formula, space group, case, functional, remark, result
monoclinic TaMoSe4, Cm, -, BEEF-vdW, -, computed band gap 0.00 eV
(010)-oriented orthorhombic Sc5As4Se surface, Immm, 8.1 Å film, hybrid DFT (HSE06), -, work function 3.56 eV
tetragonal AgAuCu2In8, I4/mmm, -, hybrid DFT (HSE06), -, volume 22.6 Å³ per atom
tetragonal MgHfZn, P4/nmm, -, r2SCAN+SOC, -, density of states within about 0.2 eV of the Fermi level 0.482 states/eV per atom
(110)-oriented monoclinic Hf2Nb2CN3 surface, P2/m, 8.0 Å film, DFT (r2SCAN), -, surface energy 2.14 J/m²
Mg3RhAl3Si2, P-62m, "(10-10) surface, 5.8 Å film", DFT (r2SCAN), -, work function 4.29 eV
tetragonal Ge4Si3, I-4m2, "neutral V_{Si} defect (site 3 of 3), 28-atom cell, Si-rich", DFT (r2SCAN), -, formation energy 2.89 eV
Y2Cr2CSi2, C2/m, "neutral Si vacancy, 28-atom cell", hybrid DFT (HSE06), -, density of states within about 0.4 eV of the Fermi level 0.361 states/eV per atom
YScIn2N4, P4mm, "(110) surface, 7.0 Å film", HSE12s, -, ionization potential 4.26 eV
(10-10)-oriented rhombohedral CaMgSc2Zn4 surface, R-3m, 5.4 Å film, DFT (r2SCAN), -, work function 3.14 eV
hexagonal BiSF, P63mc, "neutral S_{i} defect, 24-atom cell, from the pure elements", DFT (PBEsol), "doubtful: the cells may differ in a second way, such as a distortion that only some of them made, so their differences needn't come from the stated change", formation energy 0.90 eV
(100)-oriented orthorhombic Ag4Al3 surface, Immm, 7.6 Å film, DFT (r2SCAN), -, surface energy 1.03 J/m²
hexagonal Sc4GaC2Sb, P-6m2, -, r2SCAN+SOC, -, density of states within about 0.4 eV of the Fermi level 0.321 states/eV per atom
monoclinic RbGeFBr2, P21/m, "neutral V_{F} defect, 40-atom cell", hybrid DFT (HSE06), -, mean outward shift of the defect site's first shell of neighbours -0.275 Å; largest shift of a host atom 0.275 Å
(001)-oriented monoclinic Pd3Au8 surface, C2/m, 9.9 Å film, r2SCAN+D3(BJ), -, work function 5.15 eV
orthorhombic Sc5Fe2Cu, Fmmm, -, vdW-DF-C09, -, density of states within about 0.4 eV of the Fermi level 1.158 states/eV per atom
(100)-oriented tetragonal WCo2Pt surface, I-4m2, 3.7 Å film, DFT (r2SCAN), -, surface energy 2.73 J/m²
Sc2RhZn, Fm-3m, "(110) surface, 9.2 Å film", PET-MAD-S 1.6 (machine-learned potential), -, surface energy 1.43 J/m²
orthorhombic YNbN2O, Pmc21, -, hybrid DFT (HSE06), doubtful, mean electron effective mass 1.04 electron masses
(100)-oriented tetragonal La6ZnIn surface, I4/mmm, 10.6 Å film, hybrid DFT (HSE06), -, work function 2.92 eV
orthorhombic NbNiB2, Pnma, -, DFT (r2SCAN), -, lattice constant a 5.997 Å; lattice constant b 3.125 Å; lattice constant c 8.159 Å; density 7.525 g/cm³; mean distance to the nearest neighbour 2.009 Å; shortest distance between two atoms 1.813 Å
monoclinic Hf2TiSe4Te2, Cm, -, r2SCAN+rVV10, doubtful: it includes the strain energy of another functional's geometry, formation energy -1.28 eV per atom
monoclinic Hg3Zn5S4Te4, Pm, "neutral V_{Hg} defect (next to 4 S), 32-atom cell, from the pure elements", DFT (r2SCAN), doubtful, formation energy 1.80 eV
monoclinic MgCdSSe, Pm, "neutral V_{Se} defect (next to 3 Cd and 1 Mg), 32-atom cell", hybrid DFT (HSE06), -, mean outward shift of the defect site's first shell of neighbours -0.327 Å; largest shift of a host atom 0.634 Å